DFT results

1. Ru2Pt2CuAgAl12 in I4mm: DFT (PBEsol) average volume per atom 17.2 Å3/atom
2. ordered Hf0.75Ti0.25SSe, two-dimensional crystal: r2SCAN meta-GGA a 3.669 Å, lattice parameter b 12.66 Å, thickness between the outermost atoms 3.178 Å
3. CaAu2GaGe in P4/nmm, (100) surface, 4.3 Å film: r2SCAN meta-GGA γ_surf 0.78 J/m2
4. Ir2Ni in Immm, (001) surface, d_slab = 11.7 Å: EV93 electron work function 4.04 eV
5. LaNiGe in P4/nmm, (100) surface, 10.5 Å film: BLYP density of states within about 0.2 eV of the Fermi energy 0.878 states/eV per atom
6. Fe2Ni3Pt4 in Fmm2: DFT (PBEsol) mean interatomic distance between nickel and its 12 nearest neighbouring atoms 2.612 Å
7. HfZr2Ag in P4/mmm, (110) surface, d_slab = 4.4 Å: r2SCAN meta-GGA γ_surf 1.62 J/m2
8. Ta2WMn in Pmma: AM05 formation energy -0.14 eV/atom
9. C15 NbCo2 in Fd-3m, Bi-for-Nb substitution (Bi(Nb)), site fraction 1/8: HSE06 hybrid DFT substitution energy 0.95 eV
10. BeCd4Te5 in Imm2, (100) surface, d_slab = 8.9 Å: HSE06 hybrid DFT VBM depth below vacuum 5.81 eV
11. Ir3NiSi2 in Pmc2_1: BEEF-vdW density of states within about 0.4 eV of the Fermi energy 0.612 states/eV per atom
12. ordered PbS0.2Se0.4Te0.4 in Immm, (001) surface, d_slab = 11.0 Å: GW (G0W0@r²SCAN) theoretical band gap Eg 0.64 eV